Calculated properties

AlMeCl2 adsorbed on hydroxylated α-Al2O3(0001), with 15.3 bridging OH per nm², molecularly adsorbed at 0.73 per nm²; r²SCAN+rVV10 (remark: not checked against measurements; counts from the monomer, though the vapour can be largely dimers); adsorption energy (negative if bound) -2.27 eV
adsorbed HfI₄ on the hydroxylated (1̄11) surface of monoclinic HfO₂, with 2.3 terminal and 2.3 bridging OH groups per nm², molecularly adsorbed at 0.76 per nm²; ωB97M-V//r²SCAN+rVV10 (remark: not checked against measurements; at best metastable, as a reacted form is lower in r2SCAN+rVV10; a bond of the surface opens); adsorption energy (negative if bound) -3.24 eV
H2O adsorbed on fluorinated β-Ga2O3(010), with 2.9 terminal F and 8.7 bridging F per nm², coverage 0.73 per nm², intact; ωB97M-V//r²SCAN+rVV10 (remark: not checked against measurements; the surface is metastable, as it has a lower form); adsorption energy (negative if bound) -1.61 eV
Ti(OEt)4 adsorbed on bare C54-TiSi2(001), molecularly adsorbed at 0.64 per nm²; rev-vdW-DF2 (remark: not checked against measurements; the thin slab distorts; counts from the monomer, though the vapour can be largely dimers; the surface is metastable, as it has a lower form); adsorption energy (negative if bound) -3.74 eV
SiHMe3 adsorbed on fluorinated monoclinic ZrO2(-111), with 18.0 F per nm², molecularly adsorbed at 0.75 per nm²; RPBE-D3//r²SCAN+rVV10 (remark: not checked against measurements; the surface is metastable, as it has a lower form; a bond of the surface opens); adsorption energy (negative if bound) -0.68 eV
Mo(N(CH3)2)4 adsorbed on Mo(110) precovered with 9.1 O per nm², slab area 1.75 × 10⁻¹⁴ cm² per cell; r²SCAN+rVV10//rev-vdW-DF2 (remark: the same calculation in rev-vdW-DF2 missed its lab check on clean surfaces); adsorption energy (negative if bound) -3.83 eV
I adatom on W(110); r²SCAN+rVV10//rev-vdW-DF2 (remark: the same calculation in rev-vdW-DF2 missed its lab check); adsorption energy (negative if bound) -3.85 eV; formation energy (against HI(g) and H2(g)) -2.76 eV
PhSH adsorbed on amorphous SiO2 with 4.1 OH per nm², coverage 0.69 per nm², intact; RPBE-D3//r²SCAN+rVV10 (remark: the same calculation in r2SCAN+rVV10 missed its lab check; one small patch, and a learned potential made the glass; the surface is metastable, as it has a lower form); adsorption energy (negative if bound) -0.91 eV